Computed values

[rev-vdW-DF2] WSiC2 (space group P3m1): density of states within about 0.4 eV of the Fermi level = 0.386 states/eV per atom
[r2SCAN+D3(BJ)] HfSnSe4 (space group P-3m1), Cl substituting for Se (next to 3 Hf), 1 in 16: lattice constant a = 3.770 Å, lattice constant c = 12.42 Å, mean distance from the doped site to its 3 nearest neighbours = 2.680 Å, change in volume per atom = -1.021 %
[GGA-PBE] (100)-oriented Sc4YN5 surface (space group C2/m), 9.4 Å thick film: surface energy = 2.75 J/m²
[HSE] SnSSe, two-dimensional crystal: calculated band gap = 1.69 eV
[GGA-PBE] B2 ZnLa, Zr_La defect, 1/16 substitution: lattice constant a = 3.735 Å, mean distance from the doped site to its 8 nearest neighbours = 3.005 Å, change in volume per atom = -2.200 %
[LDA] gamma-Fe2SiO4 (space group Fd-3m), B_Si defect, 1/4 substitution: net spin moment of the cell = 32.83 μB, largest spin moment on one atom = 3.572 μB
[rSCAN] Si2CGe (space group R3m), neutral C_Si defect (next to 1 C), 28-atom cell, μ_i = μ_i(pure element) (remark: doubtful: it includes the strain energy of another functional's geometry): formation energy = 0.10 eV
[GGA-PBEsol] (11-20)-oriented Nb2CN surface (space group P3m1), 6.5 Å thick film: work function = 3.81 eV